First-principles data

Task: estimate the DFT-LDA result for Y3Fe2Ge7 (space group P2/m).
Answer: DOS near EF (about ±0.4 eV) 0.580 states/eV per atom

Q: What does r²SCAN+SOC give for Ni8PtSi3 (space group P-1) (middle pair)?
A: The DOS near EF (about ±0.4 eV) is 0.679 states/eV per atom.

Q: What does OFR2 give for a neutral Sr-site vacancy in Sr2Pt3AgAl4 (space group P-4m2) (30-site supercell)?
A: The DOS near EF (about ±0.4 eV) is 0.496 states/eV per atom.

Task: estimate the r²SCAN+rVV10 result for an Au atom occupying a Pt lattice site in LaIr3Pt2 (space group P6/mmm) (1/12 substitution).
Answer: DOS near EF (about ±0.4 eV) 0.740 states/eV per atom

Q: What does HSE give for a Hg atom occupying a Zn lattice site in Ti2ZnN (space group P63/mmc) (Hg doping level: 12.5%)?
A: The DOS near EF (about ±0.4 eV) is 0.351 states/eV per atom.

Task: estimate the GGA-PBEsol result for a neutral Ca-site vacancy in CaNi5 (space group P6/mmm) (36-site supercell).
Answer: DOS near EF (about ±0.4 eV) 1.443 states/eV per atom, DOS spin polarization near EF -45.94 %, M_tot per cell 14.56 μ_B and maximum spin magnetic moment on a single atom 0.613 μ_B

Task: estimate the SOGGA11 result for a neutral Pd-site vacancy in Ca2PdCuAl4 (space group Amm2) (32-site supercell).
Answer: DOS near EF (about ±0.4 eV) 0.396 states/eV per atom

Q: What does r²SCAN give for CrIr4Rh2Pd (space group P-4m2)?
A: The DOS near EF (about ±0.4 eV) is 0.943 states/eV per atom, the DOS spin polarization near EF is 17.16 % and the maximum spin magnetic moment on a single atom is 2.432 μ_B.

Task: estimate the HSE result for a neutral Se-site vacancy (site 5 of 8) in WMo2VSe8 (space group P3m1) (36-site supercell).
Answer: DOS near EF (about ±0.4 eV) 0.050 states/eV per atom, DOS spin polarization near EF 28.88 %, M_tot per cell 3.026 μ_B and maximum spin magnetic moment on a single atom 1.252 μ_B

Q: What does AM05 give for La2Ir5Ni5 (space group Pmmm)?
A: The DOS near EF (about ±0.4 eV) is 0.959 states/eV per atom.

Q: What does SG4 give for an Ag atom occupying a Ru lattice site in YRuIrB2 (space group I-4m2) (1/5 substitution)?
A: The DOS near EF (about ±0.4 eV) is 0.332 states/eV per atom.

Task: estimate the DFT-LDA result for Rh substituting for Ti in gamma-TiAl (space group P4/mmm) (6.25% Rh).
Answer: DOS near EF (about ±0.4 eV) 0.901 states/eV per atom

Q: What does r²SCAN give for a neutral Mg-site vacancy (next to 12 Mg) in Mg14SiSb (space group P-6m2) (32-site supercell)?
A: The DOS near EF (about ±0.4 eV) is 0.363 states/eV per atom.

Task: estimate the rSCAN result for neutral H in an interstitial position in SrPdP (space group P-6m2) (24-site supercell) (remark: doubtful).
Answer: DOS near EF (about ±0.4 eV) 0.353 states/eV per atom

Q: What does HSE give for La6Al2O (space group Fm-3m)?
A: The DOS near EF (about ±0.4 eV) is 0.723 states/eV per atom.

Q: What does GGA-PBEsol give for a neutral Al-site vacancy (site 2 of 3) in Ba7Al10 (space group R-3m) (34-site supercell)?
A: The DOS near EF (about ±0.4 eV) is 0.580 states/eV per atom.

Task: estimate the GGA-PBEsol result for neutral C in an interstitial position in Mg4YCu2 (space group R-3m) (28-site supercell).
Answer: DOS near EF (about ±0.4 eV) 0.386 states/eV per atom

Task: estimate the GGA-PBEsol result for a Ga atom occupying a Sb lattice site in ordered HfSb0.25As0.5P0.25 (space group P-6m2) (1/4 substitution).
Answer: DOS near EF (about ±0.4 eV) 0.366 states/eV per atom

Task: estimate the GAM result for Hf5Fe2Au (space group I4/mcm).
Answer: DOS near EF (about ±0.4 eV) 0.936 states/eV per atom

Q: What does DFT-LDA give for a neutral Pd-on-Te antisite in PdGeTe (space group P213) (24-site supercell)?
A: The DOS near EF (about ±0.4 eV) is 0.414 states/eV per atom.

Task: estimate the AM05 result for Cd substituting for Pd (site 3 of 3) in FePd3 (space group C2/m) (1 in 24).
Answer: DOS near EF (about ±0.4 eV) 0.862 states/eV per atom, DOS spin polarization near EF -47.41 %, M_tot per cell 32.8 μ_B and maximum spin magnetic moment on a single atom 3.341 μ_B

Q: What does r²SCAN+rVV10 give for a Ni atom occupying a Cr lattice site in Zr2CrZn (space group P4/mmm) (1/8 substitution)?
A: The DOS near EF (about ±0.4 eV) is 0.777 states/eV per atom, the DOS spin polarization near EF is -31.02 %, the M_tot per cell is 13.43 μ_B and the maximum spin magnetic moment on a single atom is 2.906 μ_B.

Q: What does r²SCAN+D3(BJ) give for a neutral Se-site vacancy (site 4 of 4) in Hf2ZrSnSe8 (space group P2/m) (24-site supercell)?
A: The DOS near EF (about ±0.4 eV) is 0.267 states/eV per atom.

Task: estimate the GGA-PBEsol result for HfTi2C3 (space group I4/mmm).
Answer: DOS near EF (about ±0.4 eV) 0.155 states/eV per atom

Task: estimate the r²SCAN-L result for neutral O in an interstitial position in Ge2C (space group I41/amd) (30-site supercell).
Answer: DOS near EF (about ±0.4 eV) 0.103 states/eV per atom

Task: estimate the r²SCAN result for an Al atom occupying a Zn lattice site in SrAgZnSi2 (space group I-4m2) (1/5 substitution).
Answer: DOS near EF (about ±0.4 eV) 0.206 states/eV per atom

Task: estimate the HSEsol result for a neutral Hf vacancy in a sheet of Hf2TiTe6 (27-atom cell) (remark: doubtful).
Answer: DOS near EF (about ±0.4 eV) 0.317 states/eV per atom

Q: What does HSE give for a neutral vanadium-site vacancy (site 2 of 4) in Hf3V8Mo (space group Cm) (36-site supercell)?
A: The DOS near EF (about ±0.4 eV) is 0.941 states/eV per atom.

Task: estimate the GGA-PBEsol result for a Mg atom occupying a Zr lattice site (6-fold site) in hexagonal zirconium monoxide (1/18 substitution).
Answer: DOS near EF (about ±0.4 eV) 0.171 states/eV per atom

Task: estimate the GGA-PBEsol result for NiPd3Au2Zn2 (space group Fmmm).
Answer: DOS near EF (about ±0.4 eV) 0.780 states/eV per atom, DOS spin polarization near EF -19.70 %, modulus of rigidity (Hill average) 51.83 GPa, polycrystalline Young's modulus (Hill) 141.6 GPa, highest Gamma-point phonon wavenumber of the calculated cell 246.6 1/cm and maximum spin magnetic moment on a single atom 0.354 μ_B

Q: What does MS-PBEl give for a neutral Sb-site vacancy (site 3 of 3) in Ca2RhNi3Sb4 (space group P-4m2) (30-site supercell)?
A: The DOS near EF (about ±0.4 eV) is 0.578 states/eV per atom.

Task: estimate the r²SCAN result for TaVAl6 (space group P4/mmm).
Answer: DOS near EF (about ±0.4 eV) 0.196 states/eV per atom